compound; case; functional; remark; isotropic ¹¹⁵In hyperfine coupling [MHz]; principal ¹¹⁵In hyperfine value (smallest in size) [MHz]; principal ¹¹⁵In hyperfine value (middle in size) [MHz]; principal ¹¹⁵In hyperfine value (largest in size) [MHz]
amorphous InGaZnO₄ quenched at 270 K/ps; "In atom (neighbours O at 2.13, 2.14, 2.15, 2.17, 2.23 and 2.51 Å; nearest metal Zn at 2.99 Å; 3.74 Å from the defect) at an O vacancy (charge +1; the missing O was bonded to 2 In, 1 Ga and 1 Zn; nearest metals Ga at 1.9 Å, Zn at 2.0 Å, In at 2.2 Å, In at 2.3 Å and Ga at 3.7 Å)"; r2SCAN; "not checked against measurements; a learned potential made the glass; it may ionize in a larger cell; this method's Ga and In couplings were 30 to 70% too small in two measured radicals; the isotropic part lacks core polarization; this form is never the stable one in HSE06"; 206; 204; 204; 209